First-principles data

1. MoSeTe (P-3m1), atomically thin sheet, 2 layers: PBE0@PBE electron affinity 2.94 eV
2. Pt2GeSi (Pmc21), under +1% of biaxial strain in the (001) plane (on the ordered crystal's own axes): LDA density of states within about 0.4 eV of the Fermi energy 0.264 states/eV per atom
3. chalcopyrite AgGaSe2 (I-42d), (110) surface, 6.3 Å film: GGA-PBEsol valence band maximum below the vacuum level 5.75 eV
4. AlIn3P4 (Cm), (010) face, 10.3 Å film: revPBE valence band maximum below the vacuum level 5.18 eV
5. CoSiTi (P-62m), (10-10) face, 5.2 Å film: MACE-MPA-0 (machine-learned potential) surface energy per unit area 2.65 J m-2
6. LuORbS (R3m), neutral Rb interstitial (Rb_i), 28-atom cell: GGA-PBE total spin magnetic moment of the cell 0.926 μ_B, maximum local spin moment 0.025 μ_B
7. Ga4SSe3, atomically thin sheet: HSE06@PBE valence band maximum below the vacuum level 6.43 eV
8. chalcopyrite As2CdGe, (110) face, 4.2 Å film: PW91 valence band maximum below the vacuum level 5.25 eV
9. BiSb3Se3Te3 (Pm), atomically thin sheet, 2 layers: HSE06@PBE (remark: doubtful) valence band maximum below the vacuum level 4.76 eV
10. CCdSeZr (P3m1), (11-20) face, 6.0 Å film: r²SCAN (remark: doubtful: it includes the strain energy of another functional's geometry) surface energy per unit area 0.50 J m-2
11. Ta2WMo (Immm): EAM (force field) GH 97.72 GPa, polycrystalline Young's modulus (Hill) 257.4 GPa, polycrystalline Poisson's ratio ν (Hill average) 0.317, aggregate compressional wave velocity VP 4.786 km s⁻¹, transverse elastic wave velocity in the polycrystal 2.478 km s⁻¹, Debye characteristic temperature from elastic data 322.9 K
12. rhombohedral AlF3, (10-10) face, 4.3 Å film: GGA-PBEsol computed energy gap 6.44 eV [experiment: bulk AlF3 (R-3c): band gap 11.0 eV (approximate value)]
13. ilmenite-type O3TiZn (R-3), (0001) face, 9.2 Å film: PBE+U (remark: doubtful: it includes the strain energy of another functional's geometry) surface energy per unit area 0.76 J m-2
14. GeSb2Te4, Bi-for-Sb substitution (Bi_Sb) (site 1 of 2) in a sheet, 1 in 8: MS2 (remark: doubtful) electron affinity 4.29 eV
15. MgNP3Si2Zn (P1): r²SCAN (remark: doubtful) hole conductivity effective mass (directional harmonic mean) 0.651 m_0
16. CdZnSeTe (R3m), Sb substituting for Zn, 1 in 7: PET-OMat-S (machine-learned potential) substitution energy E_sub 2.13 eV
17. AlCuInNi (I4/mmm): LDA (remark: doubtful: it includes the strain energy of another functional's geometry) ΔH_mix relative to NiCuAl2 (P4/mmm) and NiCuIn2 (P4/mmm) 62.52 meV per atom
18. AlAs8Ga7 (Cm), neutral Ga-site vacancy (V_Ga) (site 4 of 5), 32-atom cell, from the pure elements: LDA (remark: doubtful: it includes the strain energy of another functional's geometry) formation energy E_f 3.61 eV
19. Ru2Si2Y (I4/mmm), neutral Ru-site vacancy (V_Ru), 25-atom cell, from the pure elements: GGA-PBEsol formation energy E_f 2.50 eV
20. Ir2Si2TaZr (Pmn21): r²SCAN unit-cell parameter a 3.863 Å, lattice constant b 6.475 Å, c-axis length 7.343 Å
21. Cl3Cs2F3Si (Fmm2): GGA-PBEsol volume per atom 25.7 Å³ per atom
22. In3AlP3As (Aem2): GGA-PBEsol unit-cell parameter a 8.240 Å, lattice constant b 8.220 Å, c-axis length 11.61 Å, density 4.555 g/cm3, mean nearest-neighbour (NN) spacing 2.449 Å, average distance between As and its 4 nearest neighbours 2.571 Å
23. Sn2STe (Cm), (010) surface, 4.3 Å film: GGA-PBEsol electron affinity 3.68 eV
24. wurtzite MgTe (P63mc), (11-20) surface, 9.2 Å film: LDA computed energy gap 2.50 eV [experiment: bulk MgTe (β, wurtzite, P63mc): band gap 3.49 eV (direct)]